* Cd4BeSeTe4 (R3m, No. 160): PET-OMat-S (machine-learned potential) shear modulus (Hill average) 15.04 GPa, Young's modulus (Hill average) 39.98 GPa, elastic constant C11 58.80 GPa, elastic constant C12 27.60 GPa, elastic constant C13 26.34 GPa, elastic constant C33 75.11 GPa
* Cu2HgSnSeSTe2 (P1): r²SCAN+SOC density of states within about 0.4 eV of the Fermi level 0.097 states/eV per atom
* TiVMoIr (F-43m, No. 216): rMS-RPBEl formation energy -0.57 eV per atom
* PtZn3 (I4/mmm, No. 139): DFT-LDA density of states within about 0.2 eV of the Fermi level 0.214 states/eV per atom, mean Fermi velocity 9.983 10⁵ m/s, Drude plasma energy (mean over directions) 6.884 eV, Drude plasma energy (in the basal plane) 7.502 eV, Drude plasma energy (along c) 5.444 eV, resistivity times mean free path, ρλ (mean over directions) 11.10 10⁻¹⁶ Ω m²